Measurements on HfSiO4 (hafnon, zircon type, I41/amd) find a density of 7 g/cm³. Calculations on hafnium silicate (R-3m) with DFT-PBE yield a density of 3.211 g/cm³, a mean distance to the nearest neighbour of 1.706 Å, a lattice constant a of 5.844 Å, a lattice constant c of 28.39 Å and a mean distance from the Hf site to its 4 nearest neighbours of 1.939 Å.